Computed values

In3Ga3PAs5 [R3], +1% uniaxial strain along [0001], other dimensions held
functional: DFT (PBEsol)
energy relative to the unstrained cell: 0.954 meV/atom
uniaxial stress, positive in tension: 1.308 GPa

Ca3Nb2TiO9 [P-3m1]
functional: hybrid DFT (HSE06)
volume: 12.2 Å³/atom

tetragonal PtPd₃Ni₄ [I4/mmm]
functional: DFT (r2SCAN)
density of states within about 0.2 eV of the Fermi level: 1.181 states/eV per atom
spin polarisation near the Fermi level: -76.18 %
largest spin moment on one atom: 0.886 μB

monoclinic PbH₃BCl₅NSi [P2₁/m]
functional: B3LYP
calculated band gap: 6.09 eV

SnCdS2 [P-3m1], on the lattice of SnHgS2
functional: DFT (r2SCAN)
calculated band gap: 0.00 eV

trigonal AgCo₄Ni₃ [P3m1], (0001) in-plane biaxial strain of -2.25%
functional: BEEF-vdW
volume: 11.6 Å³/atom

tetragonal Li₂RaGeSe₄ [I4̄2m], -1.6% [100] uniaxial strain
functional: hybrid DFT (HSE06)
mean electron mass: 0.40 m_e

Mg2SiO4 [P-3m1], -0.75% uniaxial strain along [1-100]
functional: HSE06+BSE
binding energy of the lowest direct exciton: 0.769 eV
reflectance at 589 nm: 7.149 %
refractive index at 589 nm: 1.730
experiment: unstrained Mg2SiO4 (orthorhombic, Pnma): refractive index 1.65 (at 589 nm)

hexagonal Nb₆FeSb₂ [P6̄2m], lattice parameters set to Zr₆FeSb₂ values
functional: MACE-MPA-0 (machine-learned potential)
shear modulus (Hill average): 19.77 GPa
Young's modulus (Hill average): 53.67 GPa
elastic constant C11: 84.52 GPa
elastic constant C12: 68.66 GPa
elastic constant C13: 42.77 GPa
elastic constant C33: 90.08 GPa

cubic TiMn₄Al [F4̄3m], (111)-plane biaxial strain: -4.5%, cell clamped out of plane
functional: DFT (PBEsol)
reflectance at 589 nm: 64.89 %
refractive index at 589 nm: 3.308
extinction coefficient at 589 nm: 4.373
refractive index at 193 nm: 1.142
extinction coefficient at 193 nm: 2.536

orthorhombic PuCoC₂ [Amm2], (001) in-plane biaxial strain of +0.75%
functional: CHGNet 0.3.0 (machine-learned potential)
volume: 12.3 Å³/atom

Ti4Pd3Au [Pm], on the lattice of Zr4Pd3Au
functional: AM05
calculated band gap: 0.00 eV